Q: What does PBEsol give for intermetallic Fe2Co3Ni3 [Pmc21, orthorhombic] (+1.8% shear strain between [001] and [010])?
A: The mean distance to the nearest neighbour is 2.445 Å, the shortest distance from Co to its first shell of neighbours is 2.436 Å and the longest distance from Co to its first shell of neighbours is 2.489 Å.